Computed values

1. Zr4S7Se in Cm, isolated sheet, thickness of 2 layers: r2SCAN+D3(BJ) hole effective mass mh* harmonically averaged over directions 0.277 mₑ
2. PtCuZn3 in C2/c, Au_Cu, 1-in-6 replacement: PET-OMAD-S (machine-learned potential) ΔE_sub -0.09 eV
3. Sc5SiSe2S3 in C2/m: MACE-MPA-0 (machine-learned potential) atomic volume 20.7 Å³ per atom
4. LaRhPdGa2 in I-4m2, Li_Pd, 1-in-5 replacement: PBEsol ΔE_sub 1.24 eV
5. CaGeO3 wollastonite in P-1, Se substituting for O (site 8 of 9), 1 in 18: HSE06 a-axis length 7.481 angstrom, cell length b 7.661 angstrom, cell parameter along the c axis 8.158 angstrom, mean dopant–neighbour distance over the 2 closest atoms 2.335 angstrom, change in average atomic volume 2.880 %
6. CoPd3 in R-3m, (11-20) slab, 8.1 Å thick film: PBEsol DOS within ~0.2 eV of EF 1.244 states/eV per atom, spin polarization near EF -46.58 %, largest local spin magnetic moment μ_spin 2.104 μB
7. Rh4NiIn5 in P4/mmm, (110) slab, 8.8 Å thick film: HSE06 vacuum work function 4.47 eV
8. ScRu2Bi in Fm-3m, (110) slab, 4.5 Å thick film: LDA (remark: doubtful: it includes the strain energy of another functional's geometry) specific surface energy 1.61 J m⁻²
9. MgZrPd in P31m: PBEsol (remark: doubtful: the average over energy may be far from the value at the Fermi level itself, and can even change the other way) DOS within ~0.4 eV of EF 0.856 states/eV per atom
10. Co3Ga2Ge in Cmmm, As_Ge, 1-in-4 replacement: HSE06 DOS within ~0.4 eV of EF 0.267 states/eV per atom, spin polarization near EF -9.68 %, total spin magnetic moment of the cell 10.58 μB, largest local spin magnetic moment μ_spin 1.080 μB
11. Pt5Ag in P4/mmm, (110) slab, 7.8 Å thick film: HSE06 calculated band gap 0.00 eV
12. Rb2WBr6 in Fm-3m: r2SCAN formation energy from the elements -1.31 eV atom⁻¹; vs observed: formation enthalpy -1106 kJ/mol (single crystal, 298 K)
13. LiSr2CuO4 in P4/mmm, neutral Cu vacancy, 32-atom cell: PBEsol+SOC (remark: doubtful: the moment doesn't fit the electron count, so bands are partly filled on this k-mesh) total spin magnetic moment of the cell 2.778 μB, largest local spin magnetic moment μ_spin 0.408 μB, largest orbital moment magnitude on any atom 0.008 μB
14. cesium vanadium trioxide in Pbcm, (010) slab, 6.1 Å thick film: LDA ionisation energy 6.00 eV
15. perovskite YGaO3, (100) slab, 5.5 Å thick film: r2SCAN specific surface energy 1.40 J m⁻²
16. Hg2Zn4S3Se3 in P1, V_Hg[0] (next to 4 S), periodic cell with 24 atoms: r2SCAN mean outward relaxation of the nearest neighbours around the defect -0.073 angstrom, maximum atomic displacement in the host lattice 0.171 angstrom
17. H2CuSeO5 in P-1, F_i[0], periodic cell with 36 atoms: HSE06 calculated energy of the lowest unoccupied state relative to the highest occupied state 1.518 eV, total spin magnetic moment of the cell 3 μB, largest local spin magnetic moment μ_spin 0.815 μB
18. MgHfNiCu in F-43m, (110) slab, 8.8 Å thick film: PBEsol calculated band gap 0.00 eV
19. AuCu4Ag2In2 in C2/m: r2SCAN average nearest-neighbor distance around Ag (CN = 12) 2.838 angstrom, average nearest-neighbor distance around Cu (CN = 12) 2.817 angstrom
20. Ga3AlAs4 in P2_1, Ge_Ga (site 3 of 3), 1-in-12 replacement: HSE06 ΔE_sub 1.28 eV
21. ScSnO2 in R-3m, Sn_i[0], periodic cell with 28 atoms: GAM DOS within ~0.4 eV of EF 0.128 states/eV per atom
22. RbCl2F in P4/mmm, Li_i[0], 32-atom cell, chemical potentials of the pure elements: r2SCAN+rVV10 (remark: doubtful: it includes the strain energy of another functional's geometry) E_form -3.04 eV
23. ε-Fe2N-type tungsten hemicarbide, (11-20) slab, 10.4 Å thick film: HSEsol calculated band gap 0.00 eV; vs observed: bulk W2C (hexagonal): band gap 0 eV (a metal, no gap)
24. Au7In6Sb2 in P-3m1, (0001) slab, 18.7 Å thick film: HISS (remark: doubtful) DOS within ~0.2 eV of EF 0.334 states/eV per atom